HSE06 run on K₂ZnI₄ [#11] finished: calculated energy gap = 4.2 eV
HSE06 run on Bi₄Ta₂O₁₁ [#2] finished: assured HSE06 electron DOS effective mass = 2.54 m₀, min[E_CB2(k) − E_CB1(k)] for k near the CBM (HSE06, up to 5 eV) = 0.05 eV
DD-r2SCANH run on alpha-P₄S₃ finished: lowest direct band-to-band transition energy minus band gap in DD-r2SCANH = 0.01 eV
derived from a search for surface states (r2SCAN) run on ordered In₀.₅Al₀.₅P [#115] (remark: may differ on a face or cut of like energy) finished: semilocal Eg(surface)/Eg(bulk) = 65 %
r2SCANh run on Y₇V₈WO₃₂ [#82] finished: calculated energy gap = 1.2 eV
r2SCAN+rVV10 run on AgAuTe [#12] finished: shear modulus of elasticity = 15 GPa, Young's modulus = 40 GPa
r2SCAN run on pyrochlore Sm₂Sn₂O₇, (110) facet, on: anion finished: adsorption energy of atomic hydrogen on a surface anion = -1.39 eV
r2SCAN run on Zn2SiTe4 [I-4] (remark: no self-trapped carrier was found) finished: hole self-trapping energy = 0.00 eV
r2SCAN+rVV10 run on InS [#194], (0001) facet finished: semilocal EA = 4.64 eV, semilocal ionization energy = 5.88 eV
derived from HSE06, and from the study of self-trapping (r2SCAN, with the carrier's self-interaction removed), with any spin-orbit correction run on BaSrLuBiO₆ [#7] finished: calculated bandgap with any SOC correction, minus the depth of the hole polaron level = 2.19 eV
r2SCAN+D4 run on BiSb3Te6 [R-3m] finished: ΔEf = -0.2 eV per atom
r2SCAN run on Zr₄GaC₂ [#63], single sulfur impurity atom finished: C-site substitutional solution enthalpy of S = -3.51 eV, solution energy of S on the C site at saturation = 0.31 eV, relaxation volume of S on the C site = 9.9 Å³
r2SCAN run on Ti₂Ru₃Sn₂ [#160] finished: density ρ = 8.88 g/cm³, energy above the lowest-energy combination of other phases = 137 meV/atom, energy of cohesion = 5.42 eV per atom, electronic DOS g(EF) = 1.14 per eV per atom
PBE0 run on Cr8Hf7MoF48 [I4/mmm] finished: ΔEf = -3.4 eV per atom
r2SCAN run on CrVO4-type InVO₄, Vac_{V}×, under vanadium-rich conditions finished: E_form = 12.8 eV
evGW0 run on K₂Pb₂O₃ [#199] finished: calculated energy gap = 3.0 eV
r2SCAN run on AgCd₁₅Be₈O₂₄ [#1] finished: shear modulus of elasticity = 42 GPa, Young's modulus = 114 GPa
r2SCAN run on Ag₁₆Ta₁₅WO₄₈ [#148] finished: bulk modulus B = 193 GPa
r2SCAN run on Zr₂Al₃C₄ [#194] finished: density ρ = 4.79 g/cm³, energy above the lowest-energy combination of other phases = -8 meV/atom, energy of cohesion = 6.45 eV per atom, electronic DOS g(EF) = 0.10 per eV per atom; vs observed: Zr2Al3C4 (P63mc): density = 4.73 g/cm³ (ceramic)
r2SCAN run on CeAg₂Si₂ [#139], (110) facet finished: E_surf = 1.4 J/m^2
r2SCAN+U run on La₂CoO₄ [#138], V_{O}×, under oxygen-rich conditions finished: E_form = 5.3 eV
r2SCAN+U run on La3Mn2Sb3O14 [R-3m] finished: average volume per atom = 13 Å3/atom
r2SCAN run on Zr₄₈CrSi₁₅ [#1] finished: density ρ = 6.07 g/cm³, energy above the lowest-energy combination of other phases = 39 meV/atom, energy of cohesion = 5.96 eV per atom, electronic DOS g(EF) = 0.94 per eV per atom
r2SCAN+rVV10 run on Pb₂Te₃ [#15], (001) facet finished: E_surf = 0.4 J/m^2
r2SCAN run on Sr₂Pt₇ZnP₃ [#119] finished: ΔEf = -0.9 eV per atom
r2SCAN run on MnP-type RhGe, (101) facet finished: electron work function = 4.9 eV
r2SCAN run on Ba3CoN3 [P63/m] finished: maximum local moment m_max = 1.99 Bohr magnetons, μ_0M_s = 0.00 T, abs((N_↑ − N_↓)/(N_↑ + N_↓)) at EF = 0.00 %, magnetic energy difference ΔE = E_other − EFM (lowest-energy other order) = -57 meV per magnetic atom
HSEsol run on Zn7Sn8BiAs16 [P1] finished: density ρ = 5.73 g/cm³
r2SCAN+rVV10 run on Ag₂MgGeTe₄ [#82], (110) facet finished: E_surf = 0.5 J/m^2
r2SCAN run on Ca₂ScO₃ [#71], Pᵢ (remark: with the framework broken) finished: interstitial phosphorus binding energy = -0.20 eV
HSE06 run on Cu₂BeSnTe₄ [#82], V_{Te}×, under tellurium-rich conditions finished: E_form = 1.8 eV
r2SCAN run on Fe₇Ga₃ [#12] finished: ΔEf = -0.1 eV per atom